Task: estimate the r²SCAN result for Si2O3Br2 (space group #199).
Answer: density 2.76 g/cm³, energy above competing phases 46 meV/atom and cohesive energy 5.16 eV/atom